Al9Cu4Ni2 in P-3m1, 20 GPa by DFT-PBEsol → V/N 12.6 A^3/atom
NbHfSe2Te2 in C2/m, (100) plane strained biaxially by +1% by r²SCAN+rVV10 → V/N 26.7 A^3/atom
Ni2Rh3Mo5 in Cm, 10 GPa by DFT-HSE06 → V/N 13.3 A^3/atom
YbSbO4 in I41/amd by DFT-PBEsol → V/N 14.0 A^3/atom